formula  symmetry  case  functional  remark  result  observed
cubic Rb (rubidium)  Im$\bar{3}$m, #229  -  PBE  -  density of states within about 0.2 eV of the Fermi level 0.899 states/eV per atom; mean Fermi velocity 7.391 10⁵ m/s; energy relative to the I41/amd structure -57.17 meV/atom  -
rhombohedral GeMg$_{2}$O$_{6}$Si  R3, #146  +1.5% biaxial strain in the (0001) plane, other dimensions held  rigid-ion Morse (force field)  -  energy relative to the unstrained cell 6.975 meV/atom; mean in-plane stress, positive in tension 7.494 GPa  -
zinc-blende aluminum phosphide  F$\bar{4}$3m, #216  -3% uniaxial strain along [110]  PET-OMat-S (machine-learned potential)  -  energy relative to the unstrained cell 7.838 meV/atom; uniaxial stress, positive in tension -3.992 GPa  -
trigonal GeO$_{8}$Si$_{3}$  P3m1, #156  -  PBEsol  doubtful  hole mass (harmonic mean over directions) 1.803 m_e  -
thortveitite-type indium germanate  C2/m, #12  +1% uniaxial strain along [001]  PBEsol  -  energy relative to the unstrained cell 0.546 meV/atom; uniaxial stress, positive in tension 1.339 GPa  -
monoclinic Al$_{2}$GaN$_{4}$Sc  Cm, #8  +1.6% biaxial strain in the (010) plane  PBE  without LO-TO splitting  top optical phonon 680 cm-1  -
NiAs-type MoN  P63/mmc  +0.8% biaxial strain in the (11-20) plane  PBEsol  -  strain normal to the (11-20) plane -0.584 %  -
PbSn4Se5  I4/mmm  -1.2% uniaxial strain along [100]  PBE  -  energy relative to the unstrained cell 0.735 meV/atom; uniaxial stress, positive in tension -0.665 GPa  -
spinel LiO$_{4}$V$_{2}$  -  +1.5% biaxial strain in the (001) plane  LDA  -  net moment 0.3 μB/atom  -
hexagonal close-packed ruthenium  -  at 4 GPa  GFN1-xTB (tight binding)  -  bulk modulus 239 GPa  Ru (P63/mmc) at ambient pressure: bulk modulus = 320.8 GPa (300 K)
cubic AlB$_{3}$P$_{4}$  P$\bar{4}$3m, #215  +4.5% uniaxial strain along [111], other dimensions held  LDA  -  mean distance to the nearest neighbour 2.051 Å; shortest distance from Al to its first shell of neighbours 2.236 Å; longest distance from Al to its first shell of neighbours 2.267 Å  -
Pt2PdRuSi4  Pm  -  PET-OMat-S (machine-learned potential)  -  volume 15 Å³/atom  -